DFT results

[r2SCAN] PdSn on Ge(110): interface energy = 0.68 J/m²